DFT results

Compound  Symmetry  Theory  Remark  Enthalpy of formation [eV atom⁻¹]
Ba4Ga4Al3Si  I-42m  MACE-MPA-0 (machine-learned potential)  -  -0.35
Si3Te4  R-3m  optB86b-vdW  doubtful: it includes the strain energy of another functional's geometry  0.08
V4ZnC2Sb  P-6m2  LDA  -  -0.35
B4NPAs2  Pm  r2SCAN  -  -0.10
NbCu  P4/mmm  AM05  -  0.10
Mg6CdZnSe8  P4/mmm  PBEsol  -  -1.05
Ca2Rh  I4/mmm  HSE06  doubtful: it includes the strain energy of another functional's geometry  -0.36
LiRuCl6  P-1  LDA  doubtful: it includes the strain energy of another functional's geometry  -0.95